Computed values

At the DFT-r2SCAN level, CuPdO2 (C2/m) shows a ⟨dNN⟩ (Cu site, 2-fold coordination) of 1.829 Å. According to DFT-PBEsol, Cu2RbK3Sb2 (Pm) has a ⟨dNN⟩ (Cu site, 2-fold coordination) of 2.488 Å. According to r2SCAN+D3(BJ), CuCN (P6mm) (lattice fixed to that of AuCN) (remark: doubtful) has a ⟨dNN⟩ (Cu site, 2-fold coordination) of 1.950 Å.